compound, system, method, remark, result
(101) face of alpha-cristobalite SiO2 with 2.4 O-bound trimethylsilyl groups and 2.4 OH groups per square nanometre, "C atom (in C6H10; bonded to 2 C, and to Si of the surface) of reacted 3-hexyne (turned into C7H13 (with CH3 from the slab, on Si)), coverage 0.61 per nm²", r²SCAN on r²SCAN+rVV10 geometries, one of several forms of this termination; other products may be lower, "Bader charge of C (ground state) -0.67 e; Bader charge of C (with the core hole, counting its charge) -1.46 e; adsorbate's gain of Bader electrons with the core hole (which overstates the charge transfer) 0.42"
Ru(0001) with one hcp-bound O atom per four top-layer Ru atoms (2×2 periodicity), "C atom (bonded to 2 H and 2 C) of intact adsorbed EtCOOH, coverage 0.99 per nm²", r²SCAN on r²SCAN+rVV10 geometries, -, Bader charge of C (ground state) 0.11 e
bare Si(100) p(2×2) surface with tilted dimers, "C atom (bonded to H and 2 C; one of 2 alike) of intact adsorbed benzotriazole, coverage 0.85 per nm²", r²SCAN on r²SCAN+rVV10 geometries, "less sure, as electrons probably drifted into a level that the hole pulls down", "Bader charge of C (with the core hole, counting its charge) -1.23 e; adsorbate's gain of Bader electrons with the core hole (which overstates the charge transfer) 0.38"
bare Cu(111), "C atom (bonded to 3 H and P; one of 3 alike) of intact adsorbed PMe3, coverage 1.14 per nm²", r²SCAN on r²SCAN+rVV10 geometries, the hole is probably overscreened in this small cell, "Bader charge of C (with the core hole, counting its charge) -1.37 e; adsorbate's gain of Bader electrons with the core hole (which overstates the charge transfer) 0.48"
adsorbate-free Mo (110) facet, "C atom (in C8H24N4Ta; bonded to 3 H and N; one of 8 alike) of reacted Ta(NMe2)5 (split into C8H24N4Ta (on Mo) and C2H6N (on Mo)), coverage 0.89 per nm²", r²SCAN on r²SCAN+rVV10 geometries, "other products may be lower; the hole is probably overscreened in this small cell; a charge-transfer final state, so the main line may lie higher", "Bader charge of C (with the core hole, counting its charge) -0.74 e; adsorbate's gain of Bader electrons with the core hole (which overstates the charge transfer) 0.82"
bare W(110), "C atom (bonded to H and 2 C, and to 2 W of the surface; one of 2 alike) of intact adsorbed pyrrole, coverage 0.88 per nm²", r²SCAN on r²SCAN+rVV10 geometries, -, "Bader charge of C (ground state) -0.36 e; Bader charge of C (with the core hole, counting its charge) -1.20 e; adsorbate's gain of Bader electrons with the core hole (which overstates the charge transfer) 0.81"
surface-hydroxylated m-HfO2(-111) (2.3 OH_t and 2.3 OH_br per nm²), "C atom (bonded to 3 H and Si; one of 3 alike) of intact adsorbed SiMe3(OEt), coverage 0.76 per nm²", r²SCAN on r²SCAN+rVV10 geometries, -, "Bader charge of C (ground state) -0.75 e; Bader charge of C (with the core hole, counting its charge) -1.41 e; adsorbate's gain of Bader electrons with the core hole (which overstates the charge transfer) 0.09; range of the initial-state C 1s shifts over the like atoms (highest less lowest) 0.27 eV"
"hydroxylated α-Al2O3(0001), with 15.3 bridging OH per nm²", "C atom (in a molecule with no bond to the surface; bonded to H, O and 2 C) of intact adsorbed iPrOH, coverage 0.73 per nm²", r²SCAN on r²SCAN+rVV10 geometries, -, "Bader charge of C (ground state) 0.65 e; Bader charge of C (with the core hole, counting its charge) -0.55 e; adsorbate's gain of Bader electrons with the core hole (which overstates the charge transfer) 0.08"